[r²SCAN] Sc2Fe3Ga4 (Fmmm, orthorhombic): crystal density = 6.45 g/cm³, formation energy ΔEcp relative to the most competing phases = 60 meV atom⁻¹, atomization energy per atom = 4.08 eV atom⁻¹, N(EF) = 0.52 per eV per atom
[r²SCAN] CsB2PO6 (Pna21, orthorhombic), NSP calculation: crystal density = 3.48 g/cm³, atomization energy per atom = 5.83 eV atom⁻¹
[r²SCAN] AgScSe2 (I41/amd): crystal density = 5.80 g/cm³, formation energy ΔEcp relative to the most competing phases = 63 meV atom⁻¹, atomization energy per atom = 4.21 eV atom⁻¹; vs experimental value: AgScSe2 (orthorhombic, AgErSe2 type, P212121): density = 5.33 g/cm³ (X-ray density)
[r2SCAN+rVV10] CsDyCdSe3 (Cmcm, orthorhombic): crystal density = 5.77 g/cm³, formation energy ΔEcp relative to the most competing phases = -8 meV atom⁻¹; vs experimental value: density = 5.755 g/cm³ (orthorhombic, 153 K, X-ray density)